DFT results

When the reaction MeSO3H → O3SMe* + H* (by O-H scission; MeSO3H = methanesulfonic acid) on Ru (0001), bare (10 Pa gas pressure, 1.01 nm² cell) is calculated with transition-state theory on rev-vdW-DF2//r2SCAN+rVV10 (remark: this method missed its lab check on sticking probabilities; a lower, reacted state exists), the log10 of the net rate per site in s⁻¹, ignoring competing reactions (150 °C) is 4.4, the log10 of the net rate per site in s⁻¹, ignoring competing reactions (250 °C) is 4.4, the log10 of the net rate per site in s⁻¹, ignoring competing reactions (350 °C) is 4.3 and the log10 of the net rate per site in s⁻¹, ignoring competing reactions (450 °C) is 4.3.